Calculated properties

compound	space group	system	theory	remark	result	measured
cubic V₃Fe	No. 223	ε_biax = -1.5% in the (001) plane	PET-OMat-S (machine-learned potential)	-	lowest zone-center optical phonon frequency (negative if imaginary) 182.9 1/cm	-
tetragonal LuScZnIn	No. 139	ε_biax = +3% in the (110) plane	HISS+SOC	-	volume 22 Å³/atom	-
orthorhombic GeZr₃C₃Sn	No. 38	-	HSE06 hybrid DFT	-	calculated band gap 0.0 eV	-
hexagonal Zr₆FeIn₂	No. 189	-	r2SCAN meta-GGA	-	formation energy per atom -0.2 eV atom⁻¹	-
cubic Pd₃Zn	No. 221	ε_biax = +1.5% in the (001) plane	DFT-LDA	-	density of states within about 0.2 eV of the Fermi energy 0.992 states/eV per atom; ⟨vF⟩ 3.674 10⁵ m/s; E_strained − E_unstrained 2.106 meV per atom; mean in-plane normal stress in the tension-positive convention 1.311 GPa	-
hexagonal InSn	No. 194	-	r2SCAN meta-GGA	-	lowest zone-center optical phonon frequency (negative if imaginary) 73.98 1/cm	-
monoclinic Pd₃NaAg₂O₆	No. 10	-	DFT (PBEsol)	-	volume 13 Å³/atom	-
tetragonal SrAu₄ZnIn	No. 119	-	HSE06 hybrid DFT	without LO-TO splitting	highest optical phonon frequency at Γ 193 1/cm	-
trigonal SrCaNI	No. 164	-	RS-DDH	-	calculated band gap 3.3 eV	-
tetragonal AuMn₂Zn	No. 119	-	DFT (PBEsol)	not the ground state	density of states within about 0.2 eV of the Fermi energy 0.879 states/eV per atom; ⟨vF⟩ 2.942 10⁵ m/s; near-EF spin polarization -60.91 %; Hill shear modulus 47.76 GPa; VRH Young's modulus 127.1 GPa; single-crystal elastic constant C11 166.0 GPa	-
monoclinic Al₂Ga₃Sb₂As₃	No. 8	-	HSE06 hybrid DFT	-	calculated band gap 1.3 eV	-
monoclinic CsRbH₄N₂	No. 6	+3% biaxial strain in (001), no Poisson relaxation	r2SCAN meta-GGA	-	E_strained − E_unstrained 2.371 meV per atom; mean in-plane normal stress in the tension-positive convention 0.625 GPa	-
HfTaCN	Pmma	-	SCAN	-	volume 11 Å³/atom	-
tetragonal GeSi₃	No. 115	at 2 GPa	r2SCAN meta-GGA	doubtful: two programs disagree under PBEsol	c-axis phonon thermal conductivity κph at T = 300 K 80.70 W/(m·K)	Si0.75Ge0.25 (alloy, amorphous): thermal conductivity 0.76 W/(m K) (298 K, cross-plane, sputtered film)
Zr3HfAl8	P3m1	-	BEEF-vdW	-	volume 18 Å³/atom	-
monoclinic Y₄GaPS₂	No. 10	-	r²SCAN-L	-	volume 23 Å³/atom	-